Relaxed structures from a DFT study of Ag on In's site in InP (F-43m)

They can include metastable forms and reference structures, such as a clean host or a free molecule. Learned potentials proposed many of the starting structures, and made any amorphous part.

A periodic cell (AgIn127P128, net moment 2 μB), relaxed in DD-r2SCAN (10.3% exact exchange):
256
Lattice="-11.784 11.784 11.784 11.784 -11.784 11.784 11.784 11.784 -11.784" pbc="T T T"
P 10.308 10.308 -7.373
In 5.891 5.891 -5.891
In 8.836 8.837 -5.898
P 7.37 4.422 -4.421
P 13.255 4.426 -4.426
P 4.421 7.37 -4.421
P 10.313 7.368 -4.423
P 7.368 10.313 -4.423
P 4.426 13.256 -4.426
In 17.678 2.943 -2.943
In 5.896 2.951 -2.947
In 11.783 2.951 -2.949
In 2.951 5.896 -2.947
In 8.841 5.895 -2.948
In 14.729 5.895 -2.949
In 5.895 8.842 -2.948
In 11.785 8.841 -2.949
In 2.95 11.784 -2.949
In 8.84 11.786 -2.949
In 5.895 14.729 -2.949
In 2.943 17.678 -2.943
P 7.367 1.475 -1.473
P 13.255 1.477 -1.474
P 10.313 4.423 -1.473
P 16.202 4.42 -1.475
P 4.45 4.45 -1.479
P 1.474 7.367 -1.473
P 7.378 7.379 -1.475
P 13.257 7.367 -1.474
P 4.422 10.313 -1.473
P 10.315 10.315 -1.475
P 1.476 13.256 -1.474
P 7.366 13.258 -1.474
P 4.419 16.202 -1.475
P 1.479 1.48 -1.388
In 5.891 0.004 0.002
In 11.783 0 -0.001
In 17.675 -0.004 0.002
In 8.839 2.949 -0.001
In 14.728 2.949 0.001
In 2.972 2.973 -0.025
In 0.003 5.892 0.002
In 5.91 5.911 0.003
In 11.784 5.896 0.002
In 2.948 8.839 -0.001
In 8.846 8.846 0.003
In -0.001 11.784 -0.001
In 5.895 11.784 0.002
In 2.949 14.728 0.001
In -0.004 17.676 0.003
P 1.431 -1.433 1.436
P -1.434 1.431 1.436
P 7.367 -1.473 1.471
P 13.255 -1.474 1.473
P 4.426 1.489 1.467
P 10.312 1.475 1.473
P 16.2 1.473 1.471
P 1.489 4.427 1.467
P 7.372 4.425 1.475
P 13.257 4.424 1.476
P 4.425 7.372 1.475
P 10.314 7.37 1.477
P 1.474 10.313 1.473
P 7.369 10.315 1.477
P -1.475 13.255 1.473
P 4.423 13.257 1.476
P 1.473 16.2 1.471
In 5.889 -2.943 2.941
In 11.783 -2.949 2.948
In 2.928 0.014 2.908
In 8.839 -0.001 2.945
In 14.727 0.001 2.945
In 20.638 -0.014 2.909
In 0.014 2.929 2.908
In 11.783 2.949 2.948
In 17.678 2.943 2.941
In 5.897 2.951 2.946
In 2.95 5.898 2.946
In -0.001 8.84 2.945
In -2.949 11.784 2.948
In 2.948 11.784 2.948
In 0 14.728 2.945
In 2.942 17.679 2.941
In -0.015 20.639 2.909
In 8.842 5.896 2.95
In 14.729 5.896 2.952
In 5.895 8.843 2.95
In 11.784 8.841 2.955
In 8.841 11.785 2.955
In 5.896 14.729 2.952
P 7.361 -4.418 4.417
P 13.254 -4.422 4.424
P 4.405 -1.466 4.398
P 10.311 -1.474 4.419
P 16.199 -1.473 4.417
P 1.475 1.475 4.411
P 7.367 1.473 4.417
P 13.256 1.474 4.419
P 19.162 1.466 4.399
P -1.467 4.405 4.398
P 4.421 4.422 4.418
P 10.313 4.423 4.425
P 16.206 4.418 4.417
P -4.418 7.362 4.417
P 1.473 7.368 4.417
P 7.367 7.367 4.423
P 13.259 7.371 4.43
P -1.474 10.312 4.419
P 4.422 10.314 4.425
P 10.313 10.314 4.43
P -4.423 13.255 4.424
P 1.473 13.256 4.419
P 7.37 13.259 4.43
P -1.474 16.2 4.417
P 4.417 16.206 4.417
P 1.466 19.162 4.399
In 5.892 -5.893 5.892
In 11.783 -5.897 5.901
In 2.941 -2.941 5.878
In 8.836 -2.946 5.891
In 14.728 -2.945 5.892
In -0.001 0 5.879
In 5.883 0.003 5.88
In 11.783 0 5.893
In 17.683 -0.003 5.88
In -2.942 2.941 5.878
In 2.946 2.947 5.886
In 8.838 2.945 5.892
In 14.731 2.946 5.891
In -5.893 5.893 5.892
In 0.002 5.884 5.88
In 5.892 5.893 5.893
In 11.784 5.898 5.902
In -2.946 8.837 5.891
In 2.945 8.839 5.892
In 8.838 8.838 5.901
In -5.898 11.784 5.901
In -0.001 11.784 5.893
In 5.897 11.784 5.902
In -2.946 14.729 5.892
In 2.945 14.731 5.891
In -0.003 17.684 5.88
P 7.365 -7.365 7.369
P 13.258 -7.368 7.376
P 4.414 -4.415 7.357
P 10.309 -4.418 7.367
P 1.471 -1.472 7.358
P 7.357 -1.472 7.358
P 13.256 -1.472 7.366
P -1.472 1.472 7.358
P 4.415 1.471 7.361
P 10.31 1.472 7.366
P -4.416 4.415 7.357
P 1.47 4.416 7.361
P 7.362 4.414 7.363
P 13.258 4.418 7.367
P -7.366 7.366 7.369
P -1.472 7.358 7.358
P 4.413 7.362 7.363
P 10.31 7.369 7.377
P -4.419 10.309 7.367
P 1.471 10.311 7.366
P 7.369 10.31 7.377
P -7.369 13.258 7.376
P -1.473 13.257 7.366
P 4.418 13.259 7.367
In 8.841 -5.894 8.841
In 5.888 -2.945 8.835
In 11.783 -2.945 8.84
In 2.943 -0.002 8.835
In 8.832 0 8.835
In -0.002 2.944 8.835
In 5.888 2.943 8.836
In 11.783 2.945 8.84
In -2.946 5.889 8.835
In 2.942 5.889 8.836
In 8.832 5.888 8.837
In -5.895 8.841 8.841
In 0 8.833 8.835
In 5.888 8.833 8.837
In -2.946 11.784 8.84
In 2.945 11.784 8.84
In 11.817 -8.862 8.88
In 11.752 8.863 8.88
In -8.862 11.817 8.88
In 8.862 11.753 8.88
P 10.318 -7.366 10.311
P 7.364 -4.418 10.309
P 4.417 -1.474 10.31
P 10.307 -1.472 10.31
P 1.468 1.469 10.309
P 7.361 1.471 10.311
P -1.474 4.417 10.31
P 4.405 4.405 10.309
P 10.309 4.417 10.311
P 7.334 7.334 10.306
P -4.419 7.364 10.309
P 1.47 7.361 10.311
P 13.249 7.366 10.312
P -7.367 10.319 10.311
P -1.472 10.307 10.31
P 4.416 10.309 10.311
P 7.365 13.25 10.312
P 10.304 10.305 10.397
In 8.861 -8.861 11.773
In 5.898 -5.898 11.781
In 2.947 -2.947 11.786
In 8.834 -2.944 11.785
In -0.001 0 11.787
In 5.888 0 11.786
In -2.948 2.947 11.786
In 2.937 2.938 11.787
In 8.835 2.945 11.783
In -5.899 5.898 11.781
In -0.001 5.888 11.786
In 5.873 5.873 11.787
In -2.945 8.835 11.785
In 2.944 8.835 11.783
In 8.811 8.811 11.76
In -8.862 8.861 11.773
P 7.378 -7.378 13.252
P 4.423 -4.424 13.258
P 10.31 -4.416 13.255
P 1.474 -1.474 13.261
P 7.36 -1.473 13.26
P -1.475 1.474 13.261
P 4.414 1.469 13.261
P -4.424 4.424 13.258
P 1.469 4.414 13.261
P 7.358 4.412 13.259
P -7.379 7.379 13.252
P -1.474 7.361 13.26
P 4.411 7.359 13.259
P 10.294 7.356 13.252
P 7.356 10.295 13.252
In 8.841 -5.895 14.725
In 5.887 -2.945 14.736
In 2.942 -0.001 14.739
In -0.001 2.943 14.739
In 5.888 2.941 14.734
In -2.946 5.888 14.736
In 2.941 5.888 14.734
In 8.833 5.886 14.73
In 5.885 8.833 14.73
P 4.413 -1.475 16.214
P 1.47 1.471 16.214
P -1.476 4.413 16.214
P 4.416 4.417 16.206
P 7.362 7.362 16.202
In 2.934 -2.935 17.7
In -0.001 0 17.698
In -2.935 2.935 17.7
In 2.946 2.946 17.685
P 1.464 -1.464 19.185
P -1.465 1.465 19.185
Ag 0 0.001 23.486

A periodic cell (AgIn127P128, charge -1, net moment 1 μB), relaxed in DD-r2SCAN (10.3% exact exchange):
256
Lattice="-11.784 11.784 11.784 11.784 -11.784 11.784 11.784 11.784 -11.784" pbc="T T T"
In 11.785 8.844 -8.84
In 8.847 11.796 -8.847
P 7.361 7.362 -7.361
P 13.254 7.366 -7.366
P 10.309 10.312 -7.366
P 7.366 13.257 -7.366
In 5.881 5.895 -5.882
In 11.782 5.893 -5.891
In 8.837 8.839 -5.894
In 5.894 11.786 -5.894
In 11.785 11.777 -5.886
P 7.357 4.416 -4.414
P 13.256 4.419 -4.419
P 4.408 7.363 -4.408
P 10.308 7.364 -4.417
P 7.366 10.312 -4.42
P 13.257 10.304 -4.411
P 4.421 13.262 -4.422
In 2.95 11.78 -2.951
In 5.867 2.962 -2.93
In 2.893 5.941 -2.893
In 8.83 5.892 -2.944
In 14.733 5.89 -2.945
In 5.886 8.841 -2.948
In 11.782 8.834 -2.941
In 8.838 11.785 -2.946
In 5.894 14.733 -2.948
In 2.949 17.678 -2.949
P 1.461 1.502 -1.462
P 7.357 1.477 -1.476
P 13.256 1.473 -1.473
P 4.389 4.43 -1.461
P 10.308 4.417 -1.475
P 16.207 4.418 -1.474
P 7.358 7.363 -1.472
P 13.258 7.363 -1.47
P 4.434 10.327 -1.474
P 10.309 10.31 -1.47
P 1.474 13.253 -1.474
P 7.371 13.265 -1.473
P 4.419 16.204 -1.473
P 1.475 19.152 -1.475
P 1.418 7.379 -1.419
In -0.004 0.02 0.004
In 5.882 0.01 0.003
In 11.782 0 0.001
In 8.83 2.947 0
In 14.733 2.947 -0.002
Ag 0.02 5.872 -0.021
In 5.871 5.896 0.004
In 11.781 5.891 -0.001
In 2.937 8.825 -0.043
In 8.831 8.836 -0.001
In 0.001 11.771 -0.001
In 5.899 11.79 -0.001
In 2.944 14.726 -0.002
In 0.001 17.678 -0.001
In 2.894 2.997 0.05
P -1.432 7.325 1.431
P 1.472 -1.467 1.472
P 7.361 -1.469 1.47
P 13.254 -1.474 1.474
P 19.149 -1.472 1.475
P -1.475 1.488 1.475
P 4.409 1.483 1.471
P 10.308 1.474 1.472
P 16.201 1.472 1.473
P 7.358 4.42 1.472
P 13.258 4.422 1.471
P 19.152 4.405 1.464
P 1.419 4.472 1.485
P 4.403 7.367 1.475
P 10.309 7.365 1.473
P 1.487 10.308 1.464
P 7.363 10.31 1.475
P -1.472 13.254 1.471
P 4.42 13.259 1.473
P 1.47 16.202 1.471
P -1.474 19.151 1.473
In 5.894 -2.946 2.948
In 17.678 -2.945 2.946
In 2.948 0.005 2.949
In 8.837 -0.002 2.948
In 14.729 0.001 2.946
In 5.886 2.944 2.949
In 17.681 2.948 2.941
In 0.043 2.954 2.932
In 11.782 2.951 2.942
In 2.937 5.848 2.932
In -2.909 5.871 2.909
In 8.831 5.891 2.944
In 14.732 5.895 2.945
In 0.021 8.802 2.91
In 5.88 8.829 2.937
In 11.782 8.839 2.947
In -2.941 11.772 2.941
In 2.944 11.779 2.941
In 8.836 11.782 2.946
In -0.003 14.728 2.945
In 5.891 14.73 2.946
In -2.948 17.678 2.948
In 2.941 17.678 2.942
In 11.785 -2.948 2.953
P 7.365 -4.417 4.42
P 13.256 -4.421 4.426
P 4.42 -1.475 4.42
P 10.309 -1.474 4.42
P 16.204 -1.472 4.417
P 1.474 1.457 4.435
P 7.366 1.472 4.42
P 13.257 1.481 4.412
P -1.464 4.405 4.415
P 4.434 4.418 4.435
P 10.309 4.422 4.418
P 16.205 4.42 4.416
P -4.397 7.353 4.397
P 1.487 7.356 4.416
P 7.363 7.367 4.418
P 13.258 7.368 4.421
P -1.461 10.29 4.398
P 4.419 10.31 4.418
P 10.313 10.315 4.423
P -4.417 13.25 4.416
P 1.472 13.255 4.416
P 7.364 13.256 4.417
P -1.476 16.202 4.421
P 4.411 16.203 4.412
In 11.78 -5.888 5.913
In 8.847 -2.955 5.904
In 2.945 -2.946 5.893
In 14.732 -2.943 5.897
In 5.894 -0.002 5.894
In 11.785 0.006 5.885
In -2.941 2.948 5.886
In 2.95 2.941 5.888
In 8.838 2.946 5.893
In 14.732 2.949 5.89
In -5.88 5.892 5.88
In 0.001 5.891 5.878
In 5.899 5.89 5.898
In 11.783 5.894 5.892
In -2.941 8.833 5.88
In 2.944 8.833 5.886
In 8.836 8.838 5.89
In -5.897 11.788 5.896
In 0 11.772 5.88
In 5.89 11.782 5.89
In -2.952 14.729 5.894
In 2.943 14.728 5.89
In 8.835 14.728 5.897
In 5.885 17.674 5.885
P 13.258 -1.457 7.349
P 7.349 16.202 7.349
P 13.245 -7.354 7.395
P 4.417 -4.419 7.364
P 10.309 -4.417 7.381
P 7.366 -1.474 7.365
P -1.473 1.472 7.366
P 4.421 1.47 7.37
P 10.311 1.475 7.364
P -4.416 4.42 7.363
P 1.474 4.418 7.361
P 7.371 4.419 7.373
P 13.257 4.42 7.365
P -7.358 7.365 7.358
P -1.472 7.363 7.361
P 4.42 7.365 7.366
P 10.312 7.368 7.366
P -4.416 10.308 7.357
P 1.472 10.308 7.363
P 7.364 10.309 7.364
P -7.37 13.262 7.37
P -1.473 13.25 7.358
P 4.414 13.254 7.362
In 8.852 -5.936 8.847
In 5.897 -2.951 8.84
In 11.827 -2.959 8.847
In 2.948 -0.002 8.841
In 8.843 -0.005 8.84
In 0.002 2.947 8.834
In 5.894 2.944 8.84
In 11.786 2.942 8.839
In -2.946 5.895 8.836
In 2.944 5.89 8.834
In 8.842 5.894 8.843
In -5.895 8.843 8.837
In -0.003 8.837 8.836
In 5.891 8.838 8.838
In 11.783 8.845 8.839
In -2.952 11.786 8.837
In 2.943 11.782 8.836
In 8.835 11.789 8.836
In -0.002 14.727 8.835
In 5.896 14.725 8.833
In 11.734 -8.787 8.89
In -8.855 11.808 8.854
P 7.368 -4.428 10.297
P 4.421 -1.476 10.312
P 10.32 -1.476 10.297
P 1.473 1.473 10.312
P 7.367 1.471 10.312
P -1.471 4.422 10.31
P 4.419 4.419 10.312
P 10.313 4.418 10.314
P -4.421 7.368 10.31
P 1.47 7.363 10.31
P 7.366 7.366 10.314
P -7.37 10.319 10.308
P -1.476 10.313 10.31
P 4.411 10.304 10.311
P 10.312 10.317 10.312
P 7.349 13.241 10.31
P 10.298 -7.312 10.365
In 8.852 -8.83 11.74
In 5.906 -5.893 11.783
In 8.874 -2.982 11.763
In 2.948 -2.947 11.787
In -0.001 0 11.786
In 5.903 -0.012 11.784
In 2.949 2.943 11.786
In 8.838 2.944 11.787
In -2.942 2.951 11.786
In -5.893 5.894 11.785
In 0.001 5.891 11.786
In 5.891 5.893 11.786
In -8.84 8.845 11.784
In -2.948 8.839 11.786
In 2.941 8.834 11.786
In 8.84 8.844 11.783
In 5.885 11.777 11.783
P 7.386 -1.494 13.245
P 4.422 -4.421 13.255
P 1.474 -1.471 13.26
P -1.472 1.474 13.26
P 4.426 1.466 13.257
P -4.418 4.422 13.258
P 1.475 4.417 13.26
P 7.363 4.418 13.26
P -7.367 7.368 13.256
P -1.473 7.365 13.259
P 4.417 7.364 13.26
In 5.904 -2.951 14.725
In 2.947 0.002 14.736
In -0.001 2.947 14.738
In 5.889 2.945 14.736
In -2.944 5.891 14.737
In 2.944 5.892 14.738
P 4.426 -1.476 16.2
P 1.476 1.477 16.211
P -1.472 4.42 16.21
P 4.414 4.416 16.211
In 2.947 -2.941 17.678
In -0.004 0.01 17.686
In 2.929 2.962 17.701
P 1.476 -1.465 19.153
P -1.471 1.483 19.159

A periodic cell (AgIn127P128, charge -2), relaxed in DD-r2SCAN (10.3% exact exchange):
256
Lattice="-11.784 11.784 11.784 11.784 -11.784 11.784 11.784 11.784 -11.784" pbc="T T T"
P 10.311 13.255 -10.311
In 8.833 11.785 -8.833
P 7.362 7.367 -7.363
P 13.26 7.372 -7.357
P 10.308 10.313 -7.363
P 7.362 13.256 -7.36
In 5.89 5.896 -5.888
In 8.832 8.843 -5.886
In 14.724 8.838 -5.891
In 5.877 11.798 -5.872
In 11.779 11.785 -5.888
P 7.359 4.418 -4.413
P 4.419 7.369 -4.416
P 10.308 7.367 -4.417
P 7.361 10.314 -4.415
P 4.417 13.259 -4.397
P 10.306 13.256 -4.416
In 14.727 5.89 -2.955
In 5.888 2.946 -2.942
In 2.943 5.901 -2.944
In 8.833 5.896 -2.944
In 11.779 8.842 -2.944
In 5.877 8.858 -2.931
In 8.817 11.798 -2.931
In 5.856 14.782 -2.91
In 2.998 17.64 -2.91
P 1.474 1.469 -1.471
P 7.364 1.471 -1.472
P 13.258 1.475 -1.476
P 19.148 1.473 -1.475
P 4.416 4.422 -1.471
P 10.311 4.418 -1.475
P 16.2 4.417 -1.476
P 1.473 7.374 -1.472
P 7.362 7.369 -1.474
P 13.257 7.364 -1.475
P 4.416 10.333 -1.471
P 10.306 10.313 -1.474
P 7.342 13.259 -1.471
P 1.474 19.127 -1.471
P 1.508 13.293 -1.437
P 4.382 16.167 -1.437
In 5.855 17.64 -0.053
In 11.787 0.003 0
In 17.672 0.004 0.001
In 2.945 2.946 0
In 8.837 2.946 0
In 14.729 2.946 0
In 0.002 5.901 -0.003
In 5.889 5.901 0.003
In 11.787 5.888 0.001
In 17.672 5.888 0
In 8.838 8.837 0.005
In 2.945 8.867 0
In 11.774 11.786 0.003
Ag 2.945 14.73 0
In 8.808 14.73 0
In 2.945 20.592 0
In 0.002 23.558 0.003
In 5.855 11.82 0.053
In 0.035 17.64 0.053
P 4.382 13.293 1.437
P 1.508 16.167 1.437
P 13.257 -1.473 1.475
P 19.143 -1.468 1.473
P 4.416 1.469 1.471
P 10.311 1.473 1.475
P 16.2 1.475 1.477
P 1.474 4.422 1.471
P 7.364 4.421 1.473
P 13.258 4.417 1.477
P -1.471 7.369 1.474
P 4.417 7.374 1.472
P 10.316 7.359 1.473
P 1.474 10.333 1.471
P 7.372 10.303 1.47
P 13.254 10.311 1.473
P -1.452 13.259 1.471
P 10.301 13.258 1.472
P 7.342 16.201 1.471
P 4.417 19.127 1.471
P 1.473 22.085 1.472
In 2.943 -0.01 2.944
In 8.833 -0.005 2.945
In 0.003 2.946 2.942
In 5.888 2.945 2.942
In -2.943 5.896 2.945
In 2.948 5.901 2.944
In 0.014 8.858 2.932
In -2.926 11.798 2.932
In 2.998 11.82 2.91
In 5.855 14.677 2.91
In 0.035 14.782 2.91
In 2.893 17.64 2.91
In 17.674 -2.942 2.951
In 14.727 0.002 2.956
In 11.786 2.943 2.955
In 17.673 2.948 2.955
In 8.841 5.89 2.95
In 14.732 5.89 2.955
In 5.895 8.847 2.95
In 11.785 8.834 2.951
In 8.828 11.78 2.95
In -2.937 17.68 2.95
In -0.005 20.612 2.95
P 4.419 -1.478 4.417
P 10.308 -1.475 4.417
P 16.203 -1.471 4.424
P 1.473 1.471 4.419
P 7.359 1.473 4.414
P 13.257 1.474 4.429
P -1.468 4.418 4.414
P 4.418 4.421 4.419
P 10.313 4.42 4.423
P 16.201 4.418 4.429
P -4.418 7.367 4.417
P 1.471 7.369 4.417
P 7.366 7.362 4.421
P 13.255 7.362 4.423
P -1.47 10.314 4.416
P 4.415 10.303 4.427
P 10.313 10.309 4.421
P -4.415 13.256 4.417
P 1.474 13.259 4.397
P 7.372 13.26 4.427
P -1.481 16.2 4.427
P 4.417 16.201 4.397
In 8.832 -2.952 5.887
In 14.724 -2.947 5.892
In 5.89 -0.005 5.888
In 11.779 -0.004 5.902
In 2.945 2.946 5.892
In 8.837 2.94 5.891
In 14.729 2.946 5.922
In -2.946 2.951 5.892
In -5.889 5.896 5.902
In 0.001 5.896 5.888
In 5.896 5.89 5.896
In 11.798 5.877 5.912
In -2.941 8.843 5.887
In 2.951 8.837 5.893
In 8.843 8.832 5.898
In -5.888 11.785 5.888
In 0.014 11.798 5.872
In 5.895 11.78 5.883
In 11.785 11.779 5.896
In -2.947 14.735 5.893
In 2.945 14.73 5.863
In 8.838 14.724 5.893
In -0.005 17.68 5.883
In 5.877 17.661 5.872
P 13.257 -7.363 7.366
P 4.419 -4.422 7.361
P 10.308 -4.422 7.363
P 1.473 -1.468 7.371
P 7.362 -1.475 7.363
P 13.26 -1.481 7.358
P 4.42 1.473 7.366
P 10.303 1.476 7.358
P -4.412 4.416 7.358
P 1.47 4.418 7.366
P 7.369 4.42 7.368
P 13.258 4.417 7.387
P -1.471 7.367 7.363
P 4.418 7.359 7.371
P 10.314 7.361 7.369
P -4.418 10.313 7.363
P 1.471 10.313 7.361
P 7.366 10.309 7.367
P 13.255 10.306 7.368
P -7.366 13.255 7.366
P -1.471 13.256 7.361
P 4.417 13.258 7.356
P 1.473 16.202 7.356
In 11.787 -8.839 8.842
In 8.833 -5.894 8.834
In 5.89 -2.95 8.834
In 11.779 -2.937 8.834
In 2.945 0.004 8.842
In 8.847 -0.004 8.834
In -0.01 2.948 8.84
In 5.901 2.943 8.84
In -2.956 5.896 8.834
In 2.946 5.888 8.842
In -5.889 8.828 8.834
In 0.001 8.842 8.834
In 5.896 8.834 8.84
In -8.836 11.774 8.84
In -2.943 11.785 8.834
In 2.948 11.786 8.829
In 8.841 11.779 8.84
In 0.002 14.732 8.829
In 5.889 14.727 8.829
In 14.677 0.035 8.874
In 11.819 2.893 8.874
In 8.858 5.877 8.853
In 11.798 8.817 8.853
P 10.311 -7.363 10.312
P 7.359 -4.425 10.312
P 4.42 -1.473 10.312
P 10.303 -1.481 10.314
P 1.469 1.475 10.313
P 7.374 1.474 10.312
P -1.483 4.418 10.312
P 4.422 4.417 10.313
P 10.332 4.417 10.313
P -4.412 7.372 10.314
P 1.47 7.364 10.312
P 7.369 7.362 10.31
P -7.367 10.301 10.312
P -1.468 10.316 10.312
P 4.418 10.311 10.309
P 10.313 10.306 10.31
In 11.819 0.036 11.731
In 8.837 -8.838 11.784
In 2.945 -2.946 11.784
In 8.837 -2.947 11.779
In 5.901 0.002 11.781
In 2.945 2.946 11.784
In 8.867 2.946 11.784
In -0.01 5.89 11.782
In 5.901 5.889 11.787
In -2.946 8.838 11.779
In 2.945 8.838 11.784
In 8.837 8.838 11.789
In -5.895 11.774 11.781
P 7.364 -7.366 13.259
P 4.418 -4.42 13.259
P 7.369 -1.471 13.258
P 4.422 1.475 13.255
P 1.469 4.417 13.255
P 7.374 4.418 13.256
P -1.478 7.362 13.258
P 4.42 7.364 13.257
P 10.303 7.372 13.254
P -4.422 10.306 13.258
In 5.896 -2.942 14.729
In 2.946 0.003 14.726
In -0.01 2.943 14.728
In 5.901 2.948 14.728
In -2.967 5.877 14.716
In 2.945 5.888 14.726
In -5.907 8.817 14.716
In -0.005 8.834 14.729
P 4.418 -1.468 16.198
P 1.47 1.473 16.203
P -1.478 4.42 16.201
P 4.42 4.418 16.203
P -4.423 7.361 16.2
P 1.473 7.359 16.198
In 2.951 -2.946 17.676
In 2.945 2.946 17.676
In -0.005 5.89 17.672
P 4.415 -4.412 19.142
P -4.422 4.42 19.145
P -1.468 1.473 19.155
